Calculated properties

| formula | case | method | remark | Bader charge q_Bader of that N [e] |
|---|---|---|---|---|
| nitrogen substituting for oxygen in amorphous indium gallium oxide with In:Ga = 3:1 | in the 0 charge state, where nitrogen bonds to gallium at 1.89 Å and to indium atoms at 2.25 and 2.27 Å | r2SCAN meta-GGA | a learned potential made the glass | -1.11 |
| nitrogen substituting for oxygen in amorphous indium gallium oxide with In:Ga = 1:5 | charge state q = 0, N with Ga neighbors at 1.89 Å, 1.93 Å and 1.99 Å | r2SCAN meta-GGA | a learned potential made the glass | -1.17 |